Calculated properties

ωB97M-V//ωB97X-D3(BJ) run on gas-phase dissociative ionization e⁻ + InHEt → InEt⁺ + H + 2 e⁻ (remark: not checked against measurements) finished: thermodynamic threshold (T = 0 K) = 8.43 eV
HSE06 run on sapphire (Al2O3), Au substitutional on Al (Au_Al), most stable geometry for each charge state (remark: the supercell may bias an open shell's anisotropy; not checked against measurements) finished: lowest eigenvalue of the elastic dipole tensor in charge state 0 (positive for lattice expansion) = 16.0 eV, middle principal value of the elastic dipole tensor Pij at q = 0 (positive = expands the crystal) = 18.4 eV, maximum eigenvalue of the elastic dipole tensor Pij for q = 0 (positive = expansive) = 18.4 eV
r²SCAN+rVV10 run on tetragonal ZrO2 (P42/nmc) with Si on 12.5% of cation sites in a layer-by-layer filling of adjacent cation planes normal to the polar phase's b axis, variable-cell relaxation to zero stress, Zr28Si4O64 supercell finished: effective coordination number of silicon = 4.0, mean bond length around Si = 1.665 angstrom, effective coordination number of zirconium = 6.9, mean bond length around Zr = 2.159 angstrom, effective coordination number of oxygen = 2.8, mean bond length around O = 2.027 angstrom
PBEsol at r²SCAN's lattice run on β-Si3N4, P–Hf complex (P_Si–Hf_Si), charge +1, C1 but nearly Cs symmetry, atom: the defect's P, with 4 N as neighbours finished: highest local vibrational mode (LVM) frequency with only this atom allowed to move = 660 cm⁻¹
B2GP-PLYP-D3(BJ)//ωB97X-D3(BJ) run on gas-phase dissociative electron attachment e⁻ + Ge(NMe2)2 → Ge(NMe2)⁻ + NMe2 (remark: not checked against measurements; a ground state's spin is unsure) finished: thermodynamic threshold (T = 0 K) = 2.68 eV
ωB97M-V//ωB97X-D3(BJ) run on dissociative attachment process e + ClNO2 → Cl + NO2⁻ in the gas phase (remark: not checked against measurements) finished: thermodynamic threshold (T = 0 K) = -0.82 eV
r2SCAN run on flat, adsorbate-free fcc Al(100) surface, surface unit cell of area 128 Å² finished: surface interlayer relaxation Δd12/d0 (negative for contraction) = 0.9 %
PBEsol + Boltzmann transport with a constant mean free path run on La3Os (space group Pnma), r2SCAN structure, axes c < a < b (remark: not checked against measurements) finished: relative resistivity change in a transverse magnetic field (orbital effect, averaged over three axes, B times mean free path of 100 T nm) = 7.1 %, relative resistivity change in a transverse magnetic field (orbital effect, averaged over three axes, B times mean free path of 1000 T nm) = 120 %, longitudinal Lorentz-force magnetoresistance Δρ/ρ0 (three-axis mean, B × mean free path = 100 T nm) = 3.6 %, longitudinal Lorentz-force magnetoresistance Δρ/ρ0 (three-axis mean, B × mean free path = 1000 T nm) = 39 %
r2SCAN run on WSi2 (space group I4/mmm, no. 139), Mo diffusing by the vacancy mechanism, at a W lattice site with a paired W vacancy, rich limits bounded by the pure elements or by spontaneously forming vacancies, no competing compounds included (remark: this method missed its lab check; may not be converged with the cell's size; a structure wasn't relaxed in its final electronic state; an upper bound; diffusion in real samples may be far faster) finished: activation energy of diffusion with equilibrium vacancies, W-rich = 10.42 eV, activation energy of diffusion with equilibrium vacancies, Si-rich = 9.49 eV
HSE06-D3(BJ)//r²SCAN+rVV10 run on otherwise clean Si(001)-2×1, strained by +1.5% in its plane, reaction SiH3* → SiH2* + H* (decomposition of an adsorbed fragment; the group's H moves to a surface Si atom that is three or more bonds from its site, and its Si atom bonds to a surface Si atom that is two bonds from its site) at the two atoms of one dimer (Si-SiH3 and Si-H), 2.44 nm² cell (remark: not checked against measurements; a bare dimer is flat rather than buckled in some state; on this stretched face a flat dimer may be lower) finished: ΔE_rxn = -0.59 eV, reaction energy to the product, at the best site found = -0.81 eV
r²SCAN+rVV10 run on delta-ZnCl2 (100), vacancy left by removing a top Zn atom (originally bonded to 4 Cl) and 2 Cl, A = 1.82 nm² per surface cell (remark: not checked against measurements) finished: change in energy once the other metal atoms can change sites = -0.78 eV
DD-PBE0 on HSE06 geometries run on α-quartz SiO2 (space group P3221), Fe on Si's site, charge 0, spin 2, about C2 symmetry, nucleus: Si with 4 O at 1.60 to 1.62 Å, 3.2 Å from the atom with the most spin, mean of 2 alike finished: N↑ − N↓ in the atom's Voronoi cell = 0.012 electrons
RPBE ΔSCF on r²SCAN+rVV10 geometries run on gaseous bis(acetylacetonato)zinc (Zn(acac)2), O atom (bonded to C and Zn; one of 4 alike), single molecule in vacuum (remark: its lab check passed, but lacked some of these elements) finished: O 1s binding energy (referenced to the vacuum level, calibrated to one measured line) = 537.02 eV, ΔBE(O 1s) vs. gas-phase H2O (reference O bonded to 2 H) = -2.88 eV
PBEsol run on rock-salt ZrN, H substitutional on N (H_N) (remark: not checked against measurements) finished: relaxation volume = 0.0 Å³, slope of the defect formation energy versus biaxial strain in the (001) plane (tensile positive) = 1 meV/%, ∂E_form/∂ε for [100] uniaxial loading with free lateral relaxation, tensile strain positive = 0 meV/%
LAK on r²SCAN geometries run on amorphous indium-zinc oxide (1:5 In:Zn), Zn atom (bonded to 4 O; 3.42 Å from the defect) at interstitial H (charge -1; as H on metal; nearest metals Zn at 1.6 Å, In at 2.1 Å, Zn at 2.6 Å, Zn at 3.2 Å and Zn at 3.2 Å) (remark: such values missed their lab check; a learned potential made the glass; usually not the lowest form at this charge) finished: ⁶⁷Zn quadrupole coupling constant (C_Q) = 17.5 MHz
DLPNO-CCSD(T)/CBS//B3LYP-D4 plus ωB97M-V/SMD solvation with no outer waters and a literature proton hydration energy run on the aqueous equilibrium C4H7NO4 ⇌ C4H6NO4⁻ + H⁺, ligand, in any protonation state: L-aspartate (remark: the same calculation in ωB97M-V/SMD missed its lab check; the method's mean absolute error on like measurements is 3.2 log units) finished: dissociation constant (pKa, 25 °C) = 6.9